r2SCAN+rVV10 gives Ta3AsS6 (P6_322) a calculated band gap of 0.00 eV.
r²SCAN predicts that Ba11PbBi8W4O36 (P1) has a volume of 16.5 Å³ per atom.
r²SCAN predicts that Sc2HfO4S (R-3m) has a density of 6.04 g/cm³ and a cohesive energy of 7.06 eV/atom.
r²SCAN predicts that V9Mn8Fe2 (R-3m) has a mean energy of a set of vacancies of 2.52 eV.